Formula	Space group	System	Functional	Remark	Result	experiment
La2Sn2O7	Fd-3m	copper replacing tin (Cu_Sn), 1 in 8	r²SCAN	-	calculated largest energy gap near the Fermi level 2.235 eV; calculated E_LUMO − E_HOMO 0.287 eV	undoped La2Sn2O7 (cubic, Fd-3m): optical gap 3.93 eV (hydrothermal powder, 13 nm crystallites, from absorption edge, UV-vis diffuse reflectance)
WMoSeTe3	Pmn21	2D sheet, 1 layer	HSE	doubtful	E_vac − E_VBM 5.37 eV	-
FeNiSe4	C2/m	2D sheet, 1 layer	HSE	-	calculated energy band gap 0.00 eV	-
Co2Pt3Mn4	C2/m	-	r²SCAN	-	DOS near E_F (about ±0.4 eV) 0.766 states/eV per atom; DOS spin polarization near E_F -7.81 %; maximum spin magnetic moment on a single atom 3.651 μB	-
RuCoNiAl	I-4m2	neutral cobalt-site vacancy (V_Co), 32-atom cell	HSE	-	DOS near E_F (about ±0.4 eV) 0.310 states/eV per atom; DOS spin polarization near E_F -3.77 %; net μ_spin per cell 29.51 μB; maximum spin magnetic moment on a single atom 2.221 μB	-
ZrTiNi2Ge2	P-4m2	-	r²SCAN+rVV10	-	energy of mixing ΔE_mix (reference states: TiNiGe and ZrNiGe, both in space group F-43m) 21.24 meV per atom	-
YIrGe	Pnma	-	HSE	-	DOS near E_F (about ±0.4 eV) 0.253 states/eV per atom	-
ZnAlAsSe	R3m	-	MACE-MPA-0 (machine-learned potential)	-	G_H 32.23 GPa; polycrystalline Young's modulus (Hill) 83.71 GPa; elastic constant C11 115.4 GPa; elastic constant C12 49.51 GPa; elastic constant C13 39.43 GPa; elastic constant C33 136.6 GPa	-
TaNiGa	P-62m	(10-10) facet, 21.7 Å film	HISS	doubtful: it includes the strain energy of another functional's geometry	surface energy γ 3.04 J/m^2	-
Cd2Sn2PSb3	C2	In substituting for Sn, 1 in 8	GGA-PBEsol	-	energy of substitution 0.11 eV	-
2H-WTe2	P63/mmc	Bi substituting for Te, 1 in 16	optB88-vdW	-	energy of substitution 1.61 eV	-
NiAu4Ag	P4/mmm	-	r²SCAN-L	-	DOS near E_F (about ±0.4 eV) 0.674 states/eV per atom	-
Au2CuZn4	R-3m	(0001) facet, 20.4 Å film	r²SCAN	-	DOS near E_F (about ±0.2 eV) 0.249 states/eV per atom	-
Sr2HfZrSb4	P2/m	-	HSE	doubtful	DOS near E_F (about ±0.4 eV) 0.134 states/eV per atom	-
WRhPt3Ni	Cmcm	(110) facet, 8.1 Å film	r²SCAN	-	DOS near E_F (about ±0.2 eV) 0.957 states/eV per atom; DOS spin polarization near E_F -16.90 %; maximum spin magnetic moment on a single atom 0.977 μB	-
Hf2O	Pnnm	N substituting for O, 1 in 8	r²SCAN	-	DOS near E_F (about ±0.4 eV) 0.351 states/eV per atom	-